{"formula": "tetragonal (P42/nmc) Hf0.5Zr0.5O2 with Ca on 3.12% of the cation sites and compensating vacancies on 1.56% of the O sites", "case": "clamped to the polar phase's (111) plane at -1% biaxial strain, in its own lowest orientation, one quasi-random Zr16Hf15CaO63 cell", "xc": "r²SCAN+rVV10", "remark": "the tetragonal cell is distorted, and is tetragonal only on average", "mean Born effective charge of Ca [e]": 2.53, "mean Born effective charge of Hf [e]": 5.22, "mean Born effective charge of Zr [e]": 5.37, "mean Born effective charge of O [e]": -2.65}
{"formula": "monoclinic HfO2, space group P21/c, doped with calcium (3.12% of cation sites) and containing 1.56% compensating oxygen vacancies", "case": "in-plane lattice fixed to the polar phase's (001) plane at -2% biaxial strain, most stable orientation of this phase, one Hf31CaO63 special quasirandom structure", "xc": "r²SCAN+rVV10", "mean Born effective charge of Ca [e]": 2.58, "mean Born effective charge of Hf [e]": 5.12, "mean Born effective charge of O [e]": -2.56}
{"formula": "monoclinic ZrO2, space group P21/c, doped with calcium (3.12% of cation sites) and containing 1.56% compensating oxygen vacancies", "case": "in-plane lattice fixed to the polar phase's (001) plane at +2% biaxial strain, most stable orientation of this phase, one Zr31CaO63 special quasirandom structure", "xc": "r²SCAN+rVV10", "mean Born effective charge of Ca [e]": 2.55, "mean Born effective charge of Zr [e]": 5.27, "mean Born effective charge of O [e]": -2.63}